Computed values

[B2GP-PLYP-D3(BJ)//ωB97X-D3(BJ)] gas-phase dissociative ionization e⁻ + PH2(NMe2) → PH2⁺ + NMe2 + 2 e⁻ (remark: not checked against measurements): thermochemical threshold energy at 0 K = 12.55 eV